Simulation summary

harmonic transition-state theory on r2SCAN+rVV10//rev-vdW-DF2 gives CH3CH(CH3)NH(a) → CH3CH(CH3)N(a) + H(a) on the Al-terminated (10-11) face of Ni2Al3 (remark: the same calculation in rev-vdW-DF2 missed its lab check on barriers) a log10(kf/s⁻¹) at 200 °C of -1.9, a log10(kf/s⁻¹) at 300 °C of 0.8, a log10(kf/s⁻¹) at 400 °C of 2.7 and a log10 of the backward rate constant in site⁻¹ s⁻¹ at 300 °C and unit coverages of -1.0.
harmonic transition-state theory on rev-vdW-DF2 predicts that dissociation of adsorbed MoO2Cl2 into MoO2Cl* and Cl* on Si-terminated Mo3Si(110) bearing 7.4 CH3 per nm² (periodic surface cell of 1.35 square nanometres) (remark: this method missed its lab check on clean surfaces' barriers; the surface itself rearranges; the layer rearranges into a higher form than its reference, and a lower one may exist; the layer has a lower arrangement that the search missed; the saddle has no imaginary mode on a rigid slab; may be too fast, as any rise to the separated fragments isn't counted) has a log10(kf/s⁻¹) at 200 °C of 4.4, a log10(kf/s⁻¹) at 300 °C of 5.9 and a log10(kf/s⁻¹) at 400 °C of 6.9.
harmonic transition-state theory on RPBE//rev-vdW-DF2 gives the reaction Ti(N(CH3)2)3(Cp)* → Ti(N(CH3)2)2(Cp)* + N(CH3)2* on Si/Ti-terminated C54-TiSi2(131) (axes a < b < c) (remark: an adsorbate's ring lies on the surface, and has nearly left its metal; the reactant is unbound in this method, so this means little) a log10(kf/s⁻¹) at 200 °C of 4.7, a log10(kf/s⁻¹) at 300 °C of 6.1 and a log10(kf/s⁻¹) at 400 °C of 7.2.
harmonic transition-state theory on rev-vdW-DF2 gives the reaction Ru(Me-amd)2(CO)2* → Ru(Me-amd)(CO)2* + Me-amd* on Ru(0001) precovered with 1.9 Me-amd per nm² (1.59 nm² cell, Me-amd: N,N'-dimethylacetamidinate) (remark: this method missed its lab check on clean surfaces' barriers; may be too fast, as any rise to the separated fragments isn't counted) a log10(kf/s⁻¹) at 200 °C of 10.0, a log10(kf/s⁻¹) at 300 °C of 10.8, a log10(kf/s⁻¹) at 400 °C of 11.3 and a log10(sr) at 300 °C, with sr the reactive sticking coefficient without blocking by the layer of 0.0.
harmonic transition-state theory on optB88-vdW//rev-vdW-DF2 predicts that the reaction WF6* → WF5* + F* on Si-terminated tetragonal WSi2(112) precovered with 4.8 CH3 per nm² (1.24 nm² cell) (remark: the same calculation in rev-vdW-DF2 missed its lab check on clean surfaces' barriers; the layer rearranges into a higher form than its reference, and a lower one may exist; DFT didn't follow the whole path; may be too fast, as any rise to the separated fragments isn't counted) has a log10(kf/s⁻¹) at 200 °C of -4.4, a log10(kf/s⁻¹) at 300 °C of -1.5, a log10(kf/s⁻¹) at 400 °C of 0.6 and a log10(sr) at 300 °C, with sr the reactive sticking coefficient without blocking by the layer of -11.2.
harmonic transition-state theory on r2SCAN+rVV10//rev-vdW-DF2 gives the reaction SiHI* → SiI* + H* on Co/Si-terminated CoSi2(110) (remark: the same calculation in rev-vdW-DF2 missed its lab check on barriers) a log10(kf/s⁻¹) at 200 °C of 11.2, a log10(kf/s⁻¹) at 300 °C of 11.5, a log10(kf/s⁻¹) at 400 °C of 11.7 and a log10 of the backward rate constant in site⁻¹ s⁻¹ at 300 °C and unit coverages of 6.3.
harmonic transition-state theory on optB88-vdW//rev-vdW-DF2 predicts that the reaction Mo(C6H6)(CO)3* + O* → Mo(cyclo[CCHCHCHCHCH])(CO)3* + OH* on Mo(110) precovered with 9.1 O per nm² (periodic surface cell of 1.75 square nanometres) (remark: the same calculation in rev-vdW-DF2 missed its lab check on clean surfaces' barriers; the barrier may be far too high, as the path may not begin at the reactant's lowest pose; may be too fast, as any rise to the separated fragments isn't counted) has a log10 of the forward reaction rate per site in s⁻¹ at unit coverages and 200 °C of -16.1, a log10 of the forward reaction rate per site in s⁻¹ at unit coverages and 300 °C of -10.8 and a log10 of the forward reaction rate per site in s⁻¹ at unit coverages and 400 °C of -7.2.
harmonic transition-state theory on r2SCAN+rVV10//rev-vdW-DF2 gives the dissociation of adsorbed RhH(PF3)4 into adsorbed Rh(PF3)4 and H on NH-precovered Rh(111) (5.7 NH per nm²) (periodic surface cell of 1.57 square nanometres) (remark: the same calculation in rev-vdW-DF2 missed its lab check on clean surfaces' barriers; an adsorbed state may be short-lived; the slab's lower magnetic state isn't used; may be too fast, as any rise to the separated fragments isn't counted) a log10(kf/s⁻¹) at 200 °C of 12.4, a log10(kf/s⁻¹) at 300 °C of 12.5 and a log10(kf/s⁻¹) at 400 °C of 12.6.
harmonic transition-state theory on RPBE//rev-vdW-DF2 predicts that the reaction Ir(cod)(Cp)* + O* → Ir(Cp)* + cyclo[CH(O)CH2CH2CHCHCH2CH2CH]* on Ir(100) (cod: 1,5-cyclooctadiene) (remark: the path may rise further; only an estimate, as no saddle converged) has a log10 of the forward reaction rate per site in s⁻¹ at unit coverages and 200 °C of -12.8, a log10 of the forward reaction rate per site in s⁻¹ at unit coverages and 300 °C of -8.2, a log10 of the forward reaction rate per site in s⁻¹ at unit coverages and 400 °C of -5.1 and a log10 of the backward rate constant in site⁻¹ s⁻¹ at 300 °C and unit coverages of -23.7.
harmonic transition-state theory on rev-vdW-DF2 gives SiCl3CH3* → CH3* + SiCl3* on the Mo/Si-terminated tetragonal MoSi2(110) surface (remark: this method missed its lab check on barriers; DFT didn't follow the whole path) a log10(kf/s⁻¹) at 200 °C of -3.3, a log10(kf/s⁻¹) at 300 °C of -0.4, a log10(kf/s⁻¹) at 400 °C of 1.6, a log10 of the backward rate constant in site⁻¹ s⁻¹ at 300 °C and unit coverages of 3.9 and a log10 of the fraction of gas-phase collisions with the surface that lead to reaction at 300 °C of -2.7.
harmonic transition-state theory on optB88-vdW//rev-vdW-DF2 predicts that the reaction Al(C2H5)2(acac)* → Al(C2H5)(acac)* + C2H5* on Al/Ru-terminated RuAl(110) (acac: acetylacetonate) (remark: the same calculation in rev-vdW-DF2 missed its lab check on barriers) has a log10(kf/s⁻¹) at 200 °C of 12.0, a log10(kf/s⁻¹) at 300 °C of 12.2, a log10(kf/s⁻¹) at 400 °C of 12.2, a log10 of the backward rate constant in site⁻¹ s⁻¹ at 300 °C and unit coverages of 10.5 and a log10 of the fraction of gas-phase collisions with the surface that lead to reaction at 300 °C of 0.0.
harmonic transition-state theory on r2SCAN+rVV10//rev-vdW-DF2 predicts that dissociation of adsorbed AlHF into AlH* and F* on Al-terminated ZrAl3(110) (D0₂₃ structure) (remark: the same calculation in rev-vdW-DF2 missed its lab check on barriers) has a log10(kf/s⁻¹) at 200 °C of 8.0, a log10(kf/s⁻¹) at 300 °C of 8.9, a log10(kf/s⁻¹) at 400 °C of 9.6 and a log10 of the backward rate constant in site⁻¹ s⁻¹ at 300 °C and unit coverages of 9.2.
harmonic transition-state theory on rev-vdW-DF2 predicts that Al(C2H5)2F(a) → Al(C2H5)2(a) + F(a) on the Al-terminated (100) face of NiAl (remark: this method missed its lab check on barriers) has a log10(kf/s⁻¹) at 200 °C of 8.9, a log10(kf/s⁻¹) at 300 °C of 9.7, a log10(kf/s⁻¹) at 400 °C of 10.2, a log10 of the backward rate constant in site⁻¹ s⁻¹ at 300 °C and unit coverages of 7.6 and a log10 of the fraction of gas-phase collisions with the surface that lead to reaction at 300 °C of 0.0.
harmonic transition-state theory on optB88-vdW//rev-vdW-DF2 gives the reaction Si2H6* → SiH3SiH2* + H* on Ni/Si-terminated NiSi(111) precovered with 6.9 Cl per nm² (1.16 nm² cell) (remark: the same calculation in rev-vdW-DF2 missed its lab check on clean surfaces' barriers; the surface itself rearranges) a log10(kf/s⁻¹) at 200 °C of 7.8, a log10(kf/s⁻¹) at 300 °C of 8.5 and a log10(kf/s⁻¹) at 400 °C of 9.0.
harmonic transition-state theory on r2SCAN+rVV10//rev-vdW-DF2 gives SiCl4(ads) → SiCl3(ads) + Cl(ads) on Si-terminated RhSi(011), MnP structure with axes b < a < c, at an F precoverage of 10.1 nm⁻² (periodic surface cell of 1.58 square nanometres) (remark: the same calculation in rev-vdW-DF2 missed its lab check on clean surfaces' barriers; the surface itself rearranges; the layer rearranges into a lower form than its reference; the layer has a lower arrangement that the search missed; the saddle has no imaginary mode on a rigid slab; counts from the reactant's rearranged layer; the top may be too high, as its layer is in a higher form than the reactant's; may include a further rebuilding of the surface; the saddle is mainly another motion than the bond's breaking; may be too fast, as any rise to the separated fragments isn't counted) a log10(kf/s⁻¹) at 200 °C of -12.1, a log10(kf/s⁻¹) at 300 °C of -7.9 and a log10(kf/s⁻¹) at 400 °C of -5.0.
harmonic transition-state theory on optB88-vdW//rev-vdW-DF2 gives the reaction Al(C2H5)* + H* → Al* + C2H6* on Al/Cu-terminated θ-CuAl2(101) (remark: the same calculation in rev-vdW-DF2 missed its lab check on barriers) a log10 of the forward reaction rate per site in s⁻¹ at unit coverages and 200 °C of -3.5, a log10 of the forward reaction rate per site in s⁻¹ at unit coverages and 300 °C of -0.7, a log10 of the forward reaction rate per site in s⁻¹ at unit coverages and 400 °C of 1.3 and a log10 of the backward rate constant in site⁻¹ s⁻¹ at 300 °C and unit coverages of -2.2.
harmonic transition-state theory on r2SCAN+rVV10//rev-vdW-DF2 predicts that CH3NCCH_ads → CH3N_ads + CHC_ads on ScSi(010) (Sc/Si-term., c < a < b) (remark: the same calculation in rev-vdW-DF2 missed its lab check on barriers) has a log10(kf/s⁻¹) at 200 °C of -1.7, a log10(kf/s⁻¹) at 300 °C of 0.9, a log10(kf/s⁻¹) at 400 °C of 2.7 and a log10 of the backward rate constant in site⁻¹ s⁻¹ at 300 °C and unit coverages of 7.6.
harmonic transition-state theory on r2SCAN+rVV10//rev-vdW-DF2 predicts that the splitting of surface-bound SiH4 into surface-bound SiH3 and H on the Co/Si-terminated (100) face of CoSi already carrying 4.3 PF3 adsorbates per square nanometer (periodic surface cell of 1.17 square nanometres) (remark: the same calculation in rev-vdW-DF2 missed its lab check on clean surfaces' barriers; the slab's lower magnetic state isn't used) has a log10(kf/s⁻¹) at 200 °C of 12.1, a log10(kf/s⁻¹) at 300 °C of 12.2, a log10(kf/s⁻¹) at 400 °C of 12.3, a log10 of the backward rate constant in site⁻¹ s⁻¹ at 300 °C and unit coverages of 10.0 and a log10(sr) at 300 °C, with sr the reactive sticking coefficient without blocking by the layer of 0.0.
harmonic transition-state theory on r2SCAN+rVV10//rev-vdW-DF2 predicts that NH3* → NH2* + H* on a RuSi(110) slab (CsCl type, Ru/Si-terminated) with a preadsorbed N coverage of 6.2 nm⁻² (periodic surface cell of 0.97 square nanometres) (remark: the same calculation in rev-vdW-DF2 missed its lab check on clean surfaces' barriers; the surface itself rearranges) has a log10(kf/s⁻¹) at 200 °C of -1.9, a log10(kf/s⁻¹) at 300 °C of 0.8 and a log10(kf/s⁻¹) at 400 °C of 2.6.
harmonic transition-state theory on optB88-vdW//rev-vdW-DF2 predicts that the reaction Ir(C2H4)* → Ir* + C2H4* on Al/Ir-terminated IrAl(110) precovered with 5.9 AlCl per nm² (1.02 nm² cell) (remark: the same calculation in rev-vdW-DF2 missed its lab check on clean surfaces' barriers; the layer rearranges into a higher form than its reference, and a lower one may exist; only an estimate, as no saddle converged) has a log10(kf/s⁻¹) at 200 °C of -9.5, a log10(kf/s⁻¹) at 300 °C of -5.7 and a log10(kf/s⁻¹) at 400 °C of -3.0.
harmonic transition-state theory on rev-vdW-DF2 gives the reaction cyclo[C(CH3)(SiCl3)CHCHCHCH]* → (MeCp)* + SiCl3* on Si-terminated HfSi(210) (axes b < c < a) (remark: this method missed its lab check on barriers) a log10(kf/s⁻¹) at 200 °C of 4.5, a log10(kf/s⁻¹) at 300 °C of 6.1, a log10(kf/s⁻¹) at 400 °C of 7.2, a log10 of the backward rate constant in site⁻¹ s⁻¹ at 300 °C and unit coverages of -14.5 and a log10 of the fraction of gas-phase collisions with the surface that lead to reaction at 300 °C of -2.2.
harmonic transition-state theory on rev-vdW-DF2 predicts that SiBr2I2* → SiBr2I* + I* on Si-terminated TiSi(210) (b < c < a) (remark: this method missed its lab check on barriers; an adsorbate has partly split; it probably has a faster way to split; no saddle, as the path falls straight to the products; further bonds break past the saddle) has a log10(kf/s⁻¹) at 200 °C of 12.0, a log10(kf/s⁻¹) at 300 °C of 12.1 and a log10(kf/s⁻¹) at 400 °C of 12.1.
harmonic transition-state theory on RPBE//rev-vdW-DF2 predicts that Ta(CH3)3Cl2* → Ta(CH2)(CH3)2Cl2* + H* on Al-terminated Al3Ta(110) with 17.2 H nm⁻² preadsorbed (periodic surface cell of 1.4 square nanometres) (remark: the surface itself rearranges; the layer rearranges into a higher form than its reference, and a lower one may exist; the search may have missed a lower arrangement of the layer; may include a further rebuilding of the surface; a lower path may have been missed; may be too fast, as any rise to the separated fragments isn't counted; the reactant is unbound in this method, so this means little) has a log10(kf/s⁻¹) at 200 °C of -5.8, a log10(kf/s⁻¹) at 300 °C of -2.8 and a log10(kf/s⁻¹) at 400 °C of -0.7.
harmonic transition-state theory on r2SCAN+rVV10//rev-vdW-DF2 gives SiCl3CH3(a) → SiCl2CH3(a) + Cl(a) on the Si-terminated (110) face of Mo5Si3 (remark: the same calculation in rev-vdW-DF2 missed its lab check on barriers) a log10(kf/s⁻¹) at 200 °C of 4.6, a log10(kf/s⁻¹) at 300 °C of 5.9, a log10(kf/s⁻¹) at 400 °C of 6.8, a log10 of the backward rate constant in site⁻¹ s⁻¹ at 300 °C and unit coverages of -4.7 and a log10 of the fraction of gas-phase collisions with the surface that lead to reaction at 300 °C of -6.7.
harmonic transition-state theory on r2SCAN+rVV10//rev-vdW-DF2 gives the reaction Al(CH3CH(CH2)CH3)2(hfac)* → Al(CH3CH(CH2)CH3)2* + hfac* on Al/Cu-terminated η2-CuAl(001) (axes b < c < a) (hfac: hexafluoroacetylacetonate) (remark: the same calculation in rev-vdW-DF2 missed its lab check on barriers; only an estimate, as no saddle converged) a log10(kf/s⁻¹) at 200 °C of 0.3, a log10(kf/s⁻¹) at 300 °C of 2.6, a log10(kf/s⁻¹) at 400 °C of 4.3, a log10 of the backward rate constant in site⁻¹ s⁻¹ at 300 °C and unit coverages of 8.9 and a log10 of the fraction of gas-phase collisions with the surface that lead to reaction at 300 °C of 0.0.
harmonic transition-state theory on r2SCAN+rVV10//rev-vdW-DF2 predicts that the reaction Al(CH3)2Cl* → Al(CH3)2* + Cl* on Al/Sc-terminated Al3Sc(111) precovered with 8.6 CH3 per nm² (1.16 nm² cell) (remark: the same calculation in rev-vdW-DF2 missed its lab check on clean surfaces' barriers; may be too fast, as any rise to the separated fragments isn't counted) has a log10(kf/s⁻¹) at 200 °C of -2.8, a log10(kf/s⁻¹) at 300 °C of -0.3, a log10(kf/s⁻¹) at 400 °C of 1.5 and a log10(sr) at 300 °C, with sr the reactive sticking coefficient without blocking by the layer of -11.9.
harmonic transition-state theory on rev-vdW-DF2 gives the fragmentation of Si(CH3)2(OC(CH3)(CHC(CH3)(O))) adsorbed on Pt(111) into the surface species Si(CH3)2 and 2,4-pentanedionate (acac: acetylacetonate) (remark: this method missed its lab check on barriers) a log10(kf/s⁻¹) at 200 °C of 7.0, a log10(kf/s⁻¹) at 300 °C of 8.3, a log10(kf/s⁻¹) at 400 °C of 9.2 and a log10 of the backward rate constant in site⁻¹ s⁻¹ at 300 °C and unit coverages of 11.7.
harmonic transition-state theory on rev-vdW-DF2 predicts that the fragmentation of surface-bound Mo(NH3)I3 into surface-bound MoI3 and NH3 on the (001) face of beta-Mo2N terminated by molybdenum and nitrogen (remark: this method missed its lab check on barriers; close to its periodic image, so may depend on the cell's size; no saddle, as the path falls straight to the products; further bonds break past the saddle) has a log10(kf/s⁻¹) at 200 °C of 11.3, a log10(kf/s⁻¹) at 300 °C of 11.6 and a log10(kf/s⁻¹) at 400 °C of 11.8.